Calculated properties

LAK on r²SCAN geometries gives bulk InAs (F-43m) in which 3.12% of the arsenic sites are occupied by tellurium (impurity density 5.6×10²⁰ cm⁻³) (regular array of uncharged dopant atoms, r2SCAN+rVV10-optimized cell of the undoped host, spin-orbit effects omitted) (remark: not checked against measurements) a Fermi velocity relative to that of the undoped band, corrected for supercell zone folding of 1, a band-unfolding weight on the Fermi surface of 99 %, a Te-derived fraction of the band at the Fermi level EF of 1.8 % and a host band weight on the substitution site before doping (at the Fermi surface) of 1.2 %.
HSE06 on r²SCAN geometries predicts that InGaZnO4 (R3m) containing 3.1×10²¹ cm⁻³ of Sb_Zn defects (25% of Zn sites) (ordered uncharged dopants of point symmetry m, crystal with separate gallium and zinc layers, r2SCAN-optimized lattice of the undoped material, spin-orbit effects ignored) (remark: not checked against measurements; the mass is rough, as the band is strongly mixed) has a Fermi velocity relative to that of the undoped band, corrected for supercell zone folding of 0.87.